* beta-Mn2V2O7, (111) surface plane, outermost layer O, subsurface O: r²SCAN+U surface energy 0.70 J/m2
* CuBS1.5Se0.5 (space group I-42d, No. 122), randomly mixed alloy: r2SCAN meta-GGA mean nearest neighbour distances (B–S) 1.95 Å, mean nearest neighbour distances (B–Se) 2.07 Å
* magnesium vanadium oxide MgV2O5 (space group Cmcm), neutral missing oxygen atom, 8f site at (0, 0.04, 0.63), O-rich conditions: r²SCAN+U change of net moment 0.0 μB
* SiC, migration of the O_C–v_C pair, 3C, charge state +2: HSE06 hybrid DFT (remark: r2SCAN's value in the smaller cell, where this and the later corrections are taken, differs from the larger cell's by 0.21 eV; this method missed its lab check) migration barrier (in all three dimensions) 5.14 eV
* TixHf1−xSi2 (x = 0.75) (space group Cmcm), randomly mixed alloy: r2SCAN meta-GGA mean nearest neighbour distances (Ti–Si) 2.68 Å, mean nearest neighbour distances (Hf–Si) 2.73 Å
* calcium vanadium oxide CaV3O7 (space group Pnma), one calcium and one vanadium atom with their lattice sites swapped, charge: 0: r²SCAN+U energy to exchange two nearby atoms 1.91 eV
* monoclinic GaAlO3 (space group C2/m), (100) surface plane, outermost layer O, subsurface AlO, from the bulk band edges: HSE06 hybrid DFT electron affinity 2.72 eV
* ZnO1−xSx (x = 0.067) (space group P63mc), randomly mixed alloy: r2SCAN meta-GGA mean nearest neighbour distances (Zn–O) 1.98 Å, mean nearest neighbour distances (Zn–S) 2.25 Å
* Bi3AsTe3 (space group P21/m), (101) surface plane, outermost layer Bi, subsurface AsTe3: r²SCAN+rVV10 surface energy 0.26 J/m2
* antifluorite Li2O, native oxygen interstitial, defect formation energy minimized over growth conditions: r²SCAN with HSE06 band edges formation energy with Fermi level in mid gap 2.50 eV
* delafossite AgScO2 (space group R-3m), hydrogen interstitial: r²SCAN with HSE06 band edges zero phonon line (hole capture at charge -1) 2.32 eV, relaxation energy (hole capture at charge -1) 0.40 eV, mean phonon energy (hole capture at charge -1) 60 meV, lower bound on the Huang Rhys factor (hole capture at charge -1) 6.7, classical barrier to nonradiative capture (hole capture at charge -1) 2.28 eV, emission peak if radiative (hole capture at charge -1) 1.91 eV
* Cu2Cd0.083Zn0.917GeSe4 (space group I-42m), randomly mixed alloy: r2SCAN meta-GGA mixing energy 0.6 meV/atom, interaction parameter 0.058 eV per shared site, density 5.55 g/cm³, volume above Vegard's law 0.0 %